{"formula": "Ni3Ca2Ge2", "sg": "C2/m", "xc": "r2SCAN", "colour CIELAB (L*)": 74, "colour CIELAB (a*)": 0.00, "colour CIELAB (b*)": 4, "colour CIELAB (C*)": 4}
{"formula": "V2O8S", "sg": "Pnma", "xc": "r2SCAN+rVV10", "mean Bader charge (V) [e]": 2.32, "mean Bader charge (S) [e]": 4.01, "mean Bader charge (O) [e]": -1.08}
{"formula": "ZrTiNi2", "sg": "R-3m", "xc": "r2SCAN", "states at the Fermi level [per eV per atom]": 0.59}
{"formula": "Sr2Pd4Sn3Sb", "sg": "P-4m2", "xc": "r2SCAN", "width of hyperbolic range [eV]": 0.00, "mean interband ε2 from 800 to 2500 nm": 36}
{"formula": "NaN3H8", "sg": "C2221", "xc": "HSE06", "calculated least direct gap [eV]": 4.11, "calculated band gap with spin-orbit coupling [eV]": 4.05}
{"formula": "C14H20N2O2S", "sg": "P21", "xc": "r2SCAN+rVV10", "field gradient Vzz (S) [×10²¹ V/m²]": 3.13, "field gradient's asymmetry (S)": 0.17, "quadrupole coupling size (S) [MHz]": 5.25, "highest NQR line (S) [MHz]": 2.64}
{"formula": "AgK6F12", "sg": "R-3", "xc": "r2SCAN", "site moments (Ag) [μB]": -0.96}
{"formula": "Ta2MoO6", "sg": "P-31m", "xc": "r2SCAN+U", "shear modulus [GPa]": 93.3, "Young's modulus [GPa]": 241, "Poisson ratio": 0.29, "density [g/cm³]": 8.58, "hydrostatic bulk modulus [GPa]": 182, "universal anisotropy index": 0.55}
{"formula": "Ag4SiS4", "sg": "C2", "xc": "HSE06", "calculated least direct gap [eV]": 1.78, "calculated band gap with spin-orbit coupling [eV]": 1.34}
{"formula": "Ba2Si3O8", "sg": "P21/c", "xc": "HSE06", "calculated band gap [eV]": 6.30}
{"formula": "ordered Cs0.5Rb0.5AuO", "sg": "Amm2", "xc": "r2SCAN+rVV10", "calculated least direct gap with spin-orbit coupling [eV]": 1.58}
{"formula": "Na2SbF6", "sg": "P42/mnm", "xc": "r2SCAN", "hole mass (in the ab plane) [m_e]": 5.7, "hole mass (along c) [m_e]": 8.4}